| crystal | space group | case | functional | remark | result |
|---|---|---|---|---|---|
| dried a-SiO2 substrate with strained Si exposed at the surface and free OH at 1.4 groups/nm² | - | reaction O-H* + SiHCl3 → O-SiHCl2* + HCl, 1.45 nm² supercell, gas pressure 10 Pa | transition-state theory on ωB97M-V//r2SCAN+rVV10 | r2SCAN+rVV10 missed its lab check on sticking probabilities; a higher saddle may lie on the way; one patch of a glass that a learned potential made; the slab has a lower form; with estimated vibrations | log10 of the net turnover frequency in s⁻¹ at 150 °C, neglecting competing reactions -5.3; log10 of the net turnover frequency in s⁻¹ at 250 °C, neglecting competing reactions -4.4; log10 of the net turnover frequency in s⁻¹ at 350 °C, neglecting competing reactions -3.7; log10 of the net turnover frequency in s⁻¹ at 450 °C, neglecting competing reactions -3.3 |
| ZnInGaO4 (IGZO) | R3m, rhombohedral | Mg atom occupying a Ga lattice site (Mg_Ga), ordered structure, -1 charge state, defect concentration 1×10²⁰ cm⁻³, electron-phonon scattering neglected | PBEsol (partly with r2SCAN force constants) + T-matrix and Boltzmann transport | the same calculation in r2SCAN missed its lab check on dopants that give free carriers; the defect's scattering is probably a little low; the real, disordered material conducts heat much less well | κL (⊥ c, 300 K) 24.4 W/(m·K); κph(300 K) along c 18.1 W/(m·K) |